Task: estimate the HLE17 result for Cu2SnSSe2 [Cmc21] (remark: doubtful: the gap is so narrow that the bands may be crossed or inverted).
Answer: computed band gap 0.12 eV

Task: estimate the Stillinger-Weber (force field) result for Zn3Se2Te [Imm2] (-1.5% biaxial strain in the (001) plane).
Answer: energy relative to the unstrained cell 3.983 meV/atom and mean in-plane stress, positive in tension -1.744 GPa

Q: What does SevenNet-0 (machine-learned potential) give for L12 TiIr3 [Pm-3m] (+2% biaxial strain in the (001) plane)?
A: The energy relative to the unstrained cell is 7.664 meV/atom and the mean in-plane stress, positive in tension is 4.040 GPa.

Q: What does r2SCAN give for rhenium diboride [P63/mmc] (remark: without LO-TO splitting)?
A: The highest zone-center phonon is 831 cm-1.

Task: estimate the r²SCAN+rVV10 result for Sc3Ir2Ag [Cmmm].
Answer: volume 17.3 Å³/atom

Task: estimate the r²SCAN+SOC result for CrHfAs2 [P-3m1] (+2% biaxial strain in the (0001) plane).
Answer: density of states within about 0.4 eV of the Fermi level 0.457 states/eV per atom, largest spin moment on one atom 3.282 μB and largest orbital moment on one atom, in size 0.017 μB

Task: estimate the r2SCAN result for Ga3Al3B2As8 [R3m].
Answer: electron effective mass 0.25 m_e

Task: estimate the LDA result for Sn3WS6Se2 [P3m1].
Answer: density of states within about 0.4 eV of the Fermi level 0.184 states/eV per atom